Calculated properties

| crystal | symmetry | case | theory | result |
|---|---|---|---|---|
| bismuth indium tantalum oxide (BiInTa<sub>2</sub>O<sub>8</sub>) | P-1 | n-type carriers | HSE06 + SOC | thermopower S with 1e+18 carriers/cm³ at 900 K -775 μV K⁻¹; thermopower S with 1e+19 carriers/cm³ at 900 K -577 μV K⁻¹; thermopower S with 1e+20 carriers/cm³ at 900 K -378 μV K⁻¹; thermopower S with 1e+21 carriers/cm³ at 900 K -179 μV K⁻¹ |
| K<sub>3</sub>BAs<sub>2</sub> | C2/c | valence-band holes | HSE06 + SOC | thermopower S with 1e+18 carriers/cm³ at 900 K 692 μV K⁻¹; thermopower S with 1e+19 carriers/cm³ at 900 K 494 μV K⁻¹; thermopower S with 1e+20 carriers/cm³ at 900 K 302 μV K⁻¹; thermopower S with 1e+21 carriers/cm³ at 900 K 136 μV K⁻¹ |
| beta-stannous fluoride | - | n-type carriers | HSE06 + SOC | thermopower S with 1e+18 carriers/cm³ at 900 K -713 μV K⁻¹; thermopower S with 1e+19 carriers/cm³ at 900 K -515 μV K⁻¹; thermopower S with 1e+20 carriers/cm³ at 900 K -321 μV K⁻¹; thermopower S with 1e+21 carriers/cm³ at 900 K -149 μV K⁻¹ |
| Cd<sub>4</sub>SeS<sub>3</sub> | R3m | n-type carriers | r²SCAN + SOC | thermopower S with 1e+18 carriers/cm³ at 900 K -395 μV K⁻¹; thermopower S with 1e+19 carriers/cm³ at 900 K -208 μV K⁻¹; thermopower S with 1e+20 carriers/cm³ at 900 K -75 μV K⁻¹ |